Simulation summary

oxygen vacancy with incorporated nitrogen near the interface between amorphous HfO2 and the amorphous In3GaZn2O8 beneath it, 0.1 Å into the amorphous HfO2 from interface 1; r²SCAN (remark: one site in one model; the same calculation in HSE06 missed its lab check); E(+1/-1) − E_V, with E_V of amorphous In3GaZn2O8 0.86 eV
O-vacancy defect near the interface of an amorphous Al2O3 film on amorphous In3GaZn2O8, 1.4 Å into the amorphous Al2O3 from interface 2, at a site bonded to 3 Al; TASK (remark: one site in one model; a nearby site is lower; a lower state of another sort isn't counted; includes a wider rearrangement of the stack; a lower structure may be missing; the same calculation in HSE06 missed its lab check); E(+2/0) − E_V, with E_V of amorphous In3GaZn2O8 2.01 eV